DFT results

## ScIn2AlO6 (R3), neutral In-on-Al antisite, 40-atom cell, from the pure elements
DFT (PBEsol) results
defect formation energy: 4.02 eV